Task: estimate the CCSD(T)//PBE0-D3(BJ) result for the gas-phase reaction SiCl3(dmp) → SiCl3 + dmp (dmp: 3-dimethylaminopropyl) (remark: not checked against measurements).
Answer: bond dissociation enthalpy at 298 K 388.3 kJ/mol

Q: What does HSE06 on r2SCAN geometries give for an In atom (neighbours O at 2.09, 2.18, 2.19, 2.34, 2.34 and 2.40 Å; nearest metal Ga at 2.99 Å; 5.04 Å from the defect) at an O vacancy (charge +1; the missing O was bonded to 2 In and 1 Zn; nearest metals In at 2.1 Å, Zn at 2.5 Å, In at 2.5 Å, Ga at 3.1 Å and Ga at 3.6 Å) in InGaZnO4 (amorphous, low density, 4.75 g/cm³) (remark: not checked against measurements; a learned potential made the glass; this method's Ga and In couplings were 30 to 70% too small in two measured radicals; the isotropic part lacks core polarization; this form is never the stable one in HSE06)?
A: The isotropic ¹¹⁵In hyperfine coupling is 241 MHz, the principal ¹¹⁵In hyperfine value (smallest in size) is 233 MHz, the principal ¹¹⁵In hyperfine value (middle in size) is 234 MHz and the principal ¹¹⁵In hyperfine value (largest in size) is 255 MHz.

Q: What does transition-state theory on rev-vdW-DF2//r2SCAN+rVV10 give for the reaction Ru(tmm)(CO)3 → C7H5O3Ru* + H* (by C-H scission; Ru(tmm)(CO)3 = tricarbonyl(trimethylenemethane)ruthenium) at a full inhibitor layer of pyridine (bound by pyridine → C5H4N* + ½ H2; 4.6 per nm²) on bare (110) face of molybdenum (at a gas pressure of 10 Pa, in a 1.54 nm² simulation cell) (remark: not checked against measurements; with estimated vibrations)?
A: The Arrhenius activation energy of the reaction from the adsorbed state (250 °C) is 2.18 eV, the log10 of the rate constant of the reaction from the adsorbed state in s⁻¹ (250 °C) is -10.4, the log10 of the reverse rate constant in s⁻¹ (250 °C) is 2.4 and the log10 of the reaction probability per collision (250 °C) is -25.0.

Task: estimate the r2SCAN ΔSCF on r2SCAN+rVV10 geometries result for a C atom (in C2H4O; bonded to 3 H and C) of reacted MeCHO (inserted into a surface Si-Si bond) on Si(100)-(2×1), with one OH and one H on each dimer, and every OH on the same side of the row (coverage 0.85 per nm²) (remark: other products may be lower).
Answer: core-level C 1s binding energy (from the vacuum level of the adsorbate-free surface, calibrated to one measured line) 289.36 eV